Calculated properties

bare, unpassivated (-111) surface of the monoclinic polymorph of ZrO2, N atom (in C4H12HfN2; bonded to 2 C and Hf, and to Zr of the surface; one of 2 alike) of the adsorbed product of the step Hf(NMe2)3* → Hf(NMe2)2* + NMe2* (earlier: Hf(NMe2)4 dissociates at its bond to NMe2), surface coverage 0.75 nm⁻²; r2SCAN ΔSCF on r2SCAN+rVV10 geometries (remark: its lab check passed, but had no case like this; the product may have lower forms); EB(N 1s) (adsorbate-free surface E_vac = 0, calibrated to one experimental line) 403.35 eV
4H-SiC (P63mc), Mg on Si's site next to vanadium (V, which isn't a vacancy) on Si's site, 4H polytype, charge -2, spin 1/2, on the quasi-cubic site of Si and the quasi-cubic site of Si, about C1 symmetry, nucleus: Si with 4 C at 1.81 to 1.91 Å, 3.1 Å from the atom with the most spin; HSE; Voronoi atomic spin population ρ 0.006 electrons; s-projected spin magnetization within the atom's PAW sphere 0.003 electrons; site-projected net spin of p character (PAW sphere) 0.004 electrons
surface-hydroxylated bixbyite-structured Y2O3(111) bearing 3.1 bridge-bonded OH per nm², Si atom (in SiH3; bonded to 3 H, and to O of the surface) of the adsorbed product of the step O-H* + SiH3(NiPr2) → O-SiH3* + HNiPr2, surface coverage 0.52 nm⁻²; r2SCAN on r2SCAN+rVV10 geometries (remark: the product may have lower forms); Si Bader charge (ground state) 2.78 e; Bader charge of Si with the core hole (hole charge included) 2.20 e; Bader electron gain ΔN of the adsorbate in response to core ionization (overestimates the transferred charge) 0.34
polar o-phase (Pca21) HfO2 (101) film with 8 layers of metal ions and vacuum on both sides, polar axis along c, 4 H2O adsorbed on each surface and 1 H⁺ transferred from the positive to the negative surface per 36 Å² cell; r2SCAN+rVV10 (remark: not checked against measurements; the bare film is only metastable); E_ads(H2O) per cell vs. the bare slab (negative = favourable) -13.037 eV